B1 MgO, N$_\text{O}$–V$_\text{O}$ complex, charge 0, spin 1/2, about C2v symmetry, nucleus: Mg with 5 O at 2.02 to 2.10 Å, 3.12 Å from the atom with the most spin, mean of 2 alike / hybrid DFT (HSE06) / ²⁵Mg nuclear quadrupole coupling constant 6.17 MHz / asymmetry parameter of the electric-field-gradient (EFG) tensor 0.15 / net spin within the atom's Voronoi cell 0.125 electrons / N$_s$↑ − N$_s$↓ in the atom's PAW sphere 0.005 electrons / PAW-sphere p spin population of the atom 0.007 electrons / d-projected spin magnetization within the atom's PAW sphere 0.003 electrons
α-Al$_2$O$_3$, Ga$_\text{Al}$–Mg$_\text{Al}$ complex, charge 0, spin 1/2, about C1 symmetry, nucleus: Mg with 6 O at 1.94 to 2.07 Å, part of the defect, 2.02 Å from the atom with the most spin / hybrid DFT (HSE06) / ²⁵Mg nuclear quadrupole coupling constant 5.13 MHz / asymmetry parameter of the electric-field-gradient (EFG) tensor 0.88 / net spin within the atom's Voronoi cell -0.002 electrons / N$_s$↑ − N$_s$↓ in the atom's PAW sphere -0.001 electrons / PAW-sphere p spin population of the atom -0.001 electrons
wurtzite AlN, Mg$_\text{Al}$–Sc$_\text{Al}$ complex, charge 0, spin 1/2, about Cs symmetry, nucleus: Mg with 4 N at 1.99 to 2.21 Å, part of the defect, 2.21 Å from the atom with the most spin / DD-PBE0 on HSE06 geometries / ²⁵Mg nuclear quadrupole coupling constant 21.0 MHz / net spin within the atom's Voronoi cell 0.021 electrons